DFT results

formula, symmetry, functional, alloy formation enthalpy from the R-3m parent compounds Mg3Sb2O8 and Mg3Nb2O8 [meV/atom]
Mg3NbSbO8, R3m, OFR2, -1.331